{"compound": "tetragonal Tl2NbOCl5", "space_group": "I4mm, #107", "method": "r2SCAN+rVV10 shifted to the HSE06 gap", "onset of direct absorption at 1 per μm [eV]": 3.55, "calculated onset above band gap [eV]": 0.55, "onset of direct absorption at 10 per μm [eV]": 4.07, "direct absorption at 589 nm [per μm]": 0.00, "efficiency of an ideal solar cell 0.5 μm thick by direct absorption [%]": 1.1}
{"compound": "orthorhombic Ba2MgBiSb", "space_group": "Cmc21, #36", "method": "r2SCAN+rVV10", "formation energy [eV per atom]": -1.09}